First-principles data

reaction Rh(CH2CHCHCH2)(Cp)* → Rh(Cp)* + CH2CHCHCH2* on Rh(111) by harmonic transition-state theory on rev-vdW-DF2 (remark: this method missed its lab check on barriers; DFT didn't follow the whole path) → base-10 logarithm of the forward reaction rate constant in s⁻¹ at 200 °C 6.1, base-10 logarithm of the forward reaction rate constant in s⁻¹ at 300 °C 7.3, base-10 logarithm of the forward reaction rate constant in s⁻¹ at 400 °C 8.1, 300 °C reverse rate constant per site at unit coverages, log10(k/s⁻¹) 2.4, log10 of the reaction probability per gas-surface collision at 300 °C 0.0
the reaction SiN(CH3)2* → N(CH3)2* + Si* on Si-terminated TaSi2(10-12) by harmonic transition-state theory on r2SCAN+rVV10//rev-vdW-DF2 (remark: the same calculation in rev-vdW-DF2 missed its lab check on barriers) → base-10 logarithm of the forward reaction rate constant in s⁻¹ at 200 °C 2.9, base-10 logarithm of the forward reaction rate constant in s⁻¹ at 300 °C 4.6, base-10 logarithm of the forward reaction rate constant in s⁻¹ at 400 °C 5.8, 300 °C reverse rate constant per site at unit coverages, log10(k/s⁻¹) 4.6
formation of cyclo[CH2CH2CH2CHCH]* and H* from cyclo[CH2CH2CH2CH2CH]* on the IrAl(110) facet with Al/Ir termination by harmonic transition-state theory on r2SCAN+rVV10//rev-vdW-DF2 (remark: the same calculation in rev-vdW-DF2 missed its lab check on barriers) → base-10 logarithm of the forward reaction rate constant in s⁻¹ at 200 °C 9.3, base-10 logarithm of the forward reaction rate constant in s⁻¹ at 300 °C 9.8, base-10 logarithm of the forward reaction rate constant in s⁻¹ at 400 °C 10.2, 300 °C reverse rate constant per site at unit coverages, log10(k/s⁻¹) 0.7
the reaction SiHCl3* → SiCl3* + H* on Si-terminated tetragonal WSi2(112) by harmonic transition-state theory on optB88-vdW//rev-vdW-DF2 (remark: the same calculation in rev-vdW-DF2 missed its lab check on barriers) → base-10 logarithm of the forward reaction rate constant in s⁻¹ at 200 °C 7.1, base-10 logarithm of the forward reaction rate constant in s⁻¹ at 300 °C 7.9, base-10 logarithm of the forward reaction rate constant in s⁻¹ at 400 °C 8.5, 300 °C reverse rate constant per site at unit coverages, log10(k/s⁻¹) -2.8, log10 of the reaction probability per gas-surface collision at 300 °C -4.0